DFT results

| Compound | Space group | Functional | Result |
|---|---|---|---|
| MnBaAsF | P4/nmm | HSE06 with independent particles | electronic dielectric constant ε∞ (HSE06, IPA) 6.22; absorption coefficient α at λ = 248 nm from the HSE06 band structure 73.11 per μm |
| stannite CdCu₂SiTe₄ | - | HSE06 with independent particles | electronic dielectric constant ε∞ (HSE06, IPA) 8.65; absorption coefficient α at λ = 248 nm from the HSE06 band structure 100.16 per μm |
| SnAg₂Te₂Se | Cmc2₁ | HSE06 with independent particles | electronic dielectric constant ε∞ (HSE06, IPA) 9.31; absorption coefficient α at λ = 248 nm from the HSE06 band structure 73.98 per μm |
| CuYTe₂ | P2/m | HSE06 with independent particles | electronic dielectric constant ε∞ (HSE06, IPA) 9.43; absorption coefficient α at λ = 248 nm from the HSE06 band structure 92.50 per μm |
| ErCu3S3 | R-3 | HSE06 with independent particles | electronic dielectric constant ε∞ (HSE06, IPA) 7.14; absorption coefficient α at λ = 193 nm from the HSE06 band structure 91.01 per μm |
| CuY₂KS₄ | Cmcm | HSE06 with independent particles | electronic dielectric constant ε∞ (HSE06, IPA) 5.31; absorption coefficient α at λ = 248 nm from the HSE06 band structure 60.50 per μm |
| SrMnAsF | P4/nmm | HSE06 with independent particles | electronic dielectric constant ε∞ (HSE06, IPA) 6.34; absorption coefficient α at λ = 248 nm from the HSE06 band structure 67.74 per μm |